RPBE//rev-vdW-DF2 gives CHCHCHCHC(a) → CHCHCHC(a) + CH(a) on the iridium (111) surface (remark: not checked against measurements) an energy of reaction with all species adsorbed separately of -0.06 eV.